Simulation summary

Hf2Pt2InSb (I-42d), p-type carriers by HSE06 + spin-orbit coupling → S (900 K, doping 1e+18 cm⁻³) 603 uV/K, S (900 K, doping 1e+19 cm⁻³) 473 uV/K, S (900 K, doping 1e+20 cm⁻³) 279 uV/K, S (900 K, doping 1e+21 cm⁻³) 109 uV/K
DyIr3B2 (P6/mmm), electrons by r²SCAN + spin-orbit coupling (remark: The undoped crystal's own electrons and holes change the coefficient by 10 μV/K or more up to 10²¹ per cm³ at 300 K, up to 10²¹ at 600 K and up to 10²¹ at 900 K, and the second set's often at heavier doping and lower temperature too. Those values hang on the overlap, and on giving electrons and holes the same relaxation time. r2SCAN can close a real gap. In the DFT code and without spin-orbit coupling, HSE06 gives these bands no gap) → S (900 K, doping 1e+18 cm⁻³) -28 uV/K, S (900 K, doping 1e+19 cm⁻³) -28 uV/K, S (900 K, doping 1e+20 cm⁻³) -28 uV/K, S (900 K, doping 1e+21 cm⁻³) -27 uV/K
Ba3YInS6 (R-3c), p-type carriers by HSE06 + spin-orbit coupling → S (900 K, doping 1e+18 cm⁻³) 794 uV/K, S (900 K, doping 1e+19 cm⁻³) 595 uV/K, S (900 K, doping 1e+20 cm⁻³) 397 uV/K, S (900 K, doping 1e+21 cm⁻³) 202 uV/K
arsenic(III) selenide (P-3m1), conduction electrons by HSE06 + spin-orbit coupling → S (900 K, doping 1e+18 cm⁻³) -426 uV/K, S (900 K, doping 1e+19 cm⁻³) -399 uV/K, S (900 K, doping 1e+20 cm⁻³) -224 uV/K, S (900 K, doping 1e+21 cm⁻³) -115 uV/K
sulvanite Cu3NbSe4 (P-43m), holes by r²SCAN + spin-orbit coupling → S (900 K, doping 1e+18 cm⁻³) 734 uV/K, S (900 K, doping 1e+19 cm⁻³) 538 uV/K, S (900 K, doping 1e+20 cm⁻³) 342 uV/K, S (900 K, doping 1e+21 cm⁻³) 165 uV/K
ZnIn2Se2S2 (P1), conduction electrons by r²SCAN + spin-orbit coupling → S (900 K, doping 1e+18 cm⁻³) -427 uV/K, S (900 K, doping 1e+19 cm⁻³) -236 uV/K, S (900 K, doping 1e+20 cm⁻³) -89 uV/K
Ge2OF4 (Cc), conduction electrons by HSE06 + spin-orbit coupling → S (900 K, doping 1e+18 cm⁻³) -708 uV/K, S (900 K, doping 1e+19 cm⁻³) -510 uV/K, S (900 K, doping 1e+20 cm⁻³) -312 uV/K, S (900 K, doping 1e+21 cm⁻³) -123 uV/K
BaAu2SnS4 (C222_1), p-type carriers by HSE06 + spin-orbit coupling → S (900 K, doping 1e+18 cm⁻³) 552 uV/K, S (900 K, doping 1e+19 cm⁻³) 356 uV/K, S (900 K, doping 1e+20 cm⁻³) 172 uV/K, S (900 K, doping 1e+21 cm⁻³) 39 uV/K